First-principles data

Compound; Symmetry; Theory; Remark; Result
Au1 Br3 I1 K5; Cm; DFT-HSE06; doubtful: it includes the strain energy of another functional's geometry; energy of mixing from K5AuI4 and K5AuBr4 in the C2/m structure 3.832 meV/atom
Li1 Na2 S3; Cm; evGW@r²SCAN; -; theoretical band gap 4.5 eV